## ZnCd₄S₄Se (Imm2), (010) face, slab thickness = 8.1 Å
DFT-LDA results
remark: doubtful: it includes the strain energy of another functional's geometry
surface energy: 0.5 J m-2

## AlCuTi (P6̄m2), (112̄0) face, slab thickness = 10.5 Å
HSE06 hybrid DFT results
remark: doubtful: it includes the strain energy of another functional's geometry
surface energy: 2.0 J m-2

## VIr3 (P63/mmc), (0001) surface, 8.6 Å film
BLYP results
remark: doubtful: it includes the strain energy of another functional's geometry
surface energy: 2.1 J m-2

## NiCoCaSi₂ (I4̄m2), (100) face, slab thickness = 5.8 Å
DFT (PBEsol) results
surface energy: 1.7 J m-2

## ZnCu₂Au (I4/mmm), (100) face, slab thickness = 3.8 Å
DFT (PBEsol) results
surface energy: 1.5 J m-2

## Cd₂KRbAs₂ (P3̄m1), (112̄0) face, slab thickness = 4.5 Å
HISS results
remark: doubtful: it includes the strain energy of another functional's geometry
surface energy: 0.4 J m-2

## TaGaO₄ (Pna2₁), (010) face, slab thickness = 9.3 Å
TM results
remark: doubtful: it includes the strain energy of another functional's geometry
surface energy: 1.8 J m-2

## Pt₅W (Cmmm), (100) face, slab thickness = 7.8 Å
r²SCAN+SOC results
remark: doubtful: it includes the strain energy of another functional's geometry
surface energy: 2.3 J m-2

## MgZnSSe (R3m), (11-20) surface, 4.0 Å film
vdW-DF-cx results
remark: doubtful: it includes the strain energy of another functional's geometry
surface energy: 0.6 J m-2

## Ba2Zn2Al (C2/m), (010) surface, 7.4 Å film
r2SCAN meta-GGA results
surface energy: 0.5 J m-2

## Sc₂N (I4₁/amd), (001) face, slab thickness = 7.1 Å
DFT (PBEsol) results
surface energy: 1.4 J m-2

## AlZn₃Zr₄ (P4/mmm), (110) face, slab thickness = 6.5 Å
r²SCAN+SOC results
remark: doubtful: it includes the strain energy of another functional's geometry
surface energy: 1.7 J m-2

## Rb4Hg2O (C2/m), (010) surface, 10.7 Å film
r2SCAN meta-GGA results
surface energy: 0.2 J m-2

## CeSr₂O₄ (Pbam), (010) face, slab thickness = 10.3 Å
PET-OMat-S (machine-learned potential) results
surface energy: 0.8 J m-2

## CuPdHf₂ (P4/mmm), (110) face, slab thickness = 9.2 Å
HISS results
remark: doubtful: it includes the strain energy of another functional's geometry
surface energy: 1.8 J m-2

## double perovskite NbLa₂LiO₆, (010) face, slab thickness = 11.5 Å
HISS results
remark: doubtful: it includes the strain energy of another functional's geometry
surface energy: 1.1 J m-2

## La₂Sr (P3̄m1), (101̄1) face, slab thickness = 18.6 Å
SevenNet-0 (machine-learned potential) results
surface energy: 0.2 J m-2

## CsNaPH (P3m1), (11-20) surface, 20.3 Å film
rMS-RPBEl results
remark: doubtful: it includes the strain energy of another functional's geometry
surface energy: 0.3 J m-2

## Sn₃Sc₄Y₂O₂ (I4/mmm), (101) face, slab thickness = 8.5 Å
optB88-vdW results
remark: doubtful: it includes the strain energy of another functional's geometry
surface energy: 1.3 J m-2

## Ni₃Pd (C2/m), (010) face, slab thickness = 6.4 Å
HSE06 hybrid DFT results
remark: doubtful: it includes the strain energy of another functional's geometry
surface energy: 1.7 J m-2

## V2CSn MAX phase (P63/mmc), (11-20) surface, 7.7 Å film
PET-MAD-S 1.6 (machine-learned potential) results
surface energy: 2.2 J m-2

## Pd₂Ba₃Ge₄ (C2/m), (110) face, slab thickness = 15.9 Å
r2SCAN meta-GGA results
surface energy: 0.7 J m-2

## Li2MnTeO6 (C2), (100) surface, 4.7 Å film
r2SCAN meta-GGA results
surface energy: 1.0 J m-2

## SnFe₈ (I4/mmm), (001) face, slab thickness = 3.6 Å
HSE06 hybrid DFT results
remark: doubtful: it includes the strain energy of another functional's geometry
surface energy: 0.7 J m-2